1. monoclinic Lu2O3 (space group C2/m): HSE06 computed least direct gap 5.74 eV [experiment: Lu2O3 (Ia-3): band gap 5.5 eV]
2. Ag2CdSiTe2Se2 (space group C2): HSE06 computed least direct gap 1.27 eV
3. Mg(IO3)2·H2O (space group P21/c, #14): r2SCAN0 computed least direct gap 6.43 eV, density 3.98 g/cm³, energy above competing phases 29 meV/atom
4. Ag2CdSiTeSe3 (space group Cm, #8): HSE06 computed least direct gap 1.26 eV
5. AgCuMgSiTe4 (space group I-4, #82): HSE06 computed least direct gap 1.51 eV, computed band gap with spin-orbit coupling 1.29 eV
6. PrHfSbO6 (space group P312, #149): HSE06 (remark: 4f levels left out) computed least direct gap 5.33 eV
7. Ge3AsP2 (space group C2/m): HSE06 computed least direct gap 1.31 eV
8. Na2TeO4 (space group P21/c, #14): HSE06 computed least direct gap 3.99 eV